Q: What does r2SCAN+SOC give for a (100)-oriented surface of TiGeO4 [I-4m2] (film thickness 3.7 Å)?
A: The ionization energy is 8.46 eV.

Task: estimate the DFT-LDA result for MgLaAu4Zn2 [R-3m].
Answer: density of states within about 0.4 eV of the Fermi level 0.421 states/eV per atom

Q: What does PET-MAD-S 1.6 (machine-learned potential) give for NaLiZnSe2 [C2/m]?
A: The volume is 22.2 Å³ per atom.

Q: What does r2SCAN+D3(BJ) give for neutral Hf on the Zr site (HfZr) (site 1 of 2) in ordered Hf0.5Zr0.5Se1.25Te0.75 [P3m1] (supercell of 36 atoms)?
A: The density of states within about 0.4 eV of the Fermi level is 0.184 states/eV per atom.

Task: estimate the PET-OMAD-S (machine-learned potential) result for neutral Zn on the Pt site (ZnPt) in Sc4PtZn2Ga [R-3m] (32 atoms per supercell, pure elements as reference).
Answer: formation energy 1.80 eV

Task: estimate the PBEsol+DMFT result for a (11-20)-oriented surface of Ti4SiC2S [P-6m2] (film thickness 4.6 Å).
Answer: largest lasting moment of a d shell in the paramagnet 0.140 μB, largest instantaneous moment of a d shell 1.581 μB and mass enhancement of the quasiparticles 1.157

Q: What does r2SCAN+rVV10 give for Co12Al11CdSi6 [P31m]?
A: The density of states within about 0.4 eV of the Fermi level is 0.585 states/eV per atom.

When Fe (phase not stated) is measured, the mean surface energy is 2.1 J/m² (generally measured just below melting point).
Task: estimate the CHGNet 0.3.0 (machine-learned potential) result for a (001)-oriented surface of A15 iron (film thickness 11.6 Å).
Answer: surface energy 1.61 J/m²